Formula, System, Functional, Remark, Initial-state part of the Hf 4f7/2 shift (relative to Hf bonded to 4 F in gaseous HfF4) [eV]
"dimerized Si(100) (2×1) with a monolayer of Cl, one on each dimer atom", "Hf atom (bonded to 4 F, and to 2 Cl of the surface) of intact adsorbed HfF4, at a coverage of 0.85/nm²", r2SCAN ΔSCF on r2SCAN+rVV10 geometries, "not checked against measurements; at best metastable, as a reacted form is lower; less sure for a transition metal in a compound", -0.36